DFT results

crystal, system, method, remark, shortest H–Ni bond length between adsorbate and surface [angstrom], shortest H–Si bond length between adsorbate and surface [angstrom]
"H* on Ni-terminated delta-Ni2Si(100), axes b < a < c, pre-covered by 9.6 SiCl*/nm²", periodic surface cell of 1.05 square nanometres, rev-vdW-DF2, an adsorbed state may be short-lived, 1.55, 1.78